With GGA-PBE, we obtain for the (101) surface of PtS [P42/mmc] (18.3 Å film) an ionisation energy of 5.4 eV.
Calculations on spinel magnesium indium sulfide with PET-OMAD-S (machine-learned potential) yield a formation enthalpy of -0.9 eV per atom.